First-principles data

Task: estimate the HISS result for BaCuGaSn2 (I4mm).
Answer: atomic volume 25 Å^3/atom

Q: What does r²SCAN+D3(BJ) give for ordered InBr2.5Cl0.5 (P1)?
A: The atomic volume is 31 Å^3/atom.